Calculated properties

| Formula | Case | Theory | Remark | Binding energy (positive if bound) relative to a free NH radical, charge +2 before and after [eV] | Binding energy (positive if bound) relative to a free NH radical (Fermi level at the VBM of orthorhombic Hf0.5Zr0.5O2) [eV] |
|---|---|---|---|---|---|
| V_O–NH complex near the o-Hf0.5Zr0.5O2(100)/a-Al2O3 interface | at a depth of 0.0 Å in amorphous Al2O3 from interface 1 | hybrid DFT (HSE06) | one site in one model; a lower structure may be missing; the passivant doesn't stay bonded at the defect; not checked against measurements | 1.74 | 5.01 |